| Compound | System | Functional | Remark | E$_{c}$ − ε(−1/0) [eV] | Acceptor ionization energy (−1/0) [eV] |
|---|---|---|---|---|---|
| oxygen interstitial (O_i) in amorphous InGaZnO$_{4}$ | site of a peroxide dumbbell at defect charge 0, one O lying 1.91 and 2.08 Å from two Ga atoms, its partner 2.00 Å from Zn and 2.17 Å from In | DD-PBE0 | a learned potential made the glass; not checked against measurements, and a related check on crystals missed; a single hole may be bound too weakly; one site in one model; a lower form of another sort isn't counted | 0.89 | 2.46 |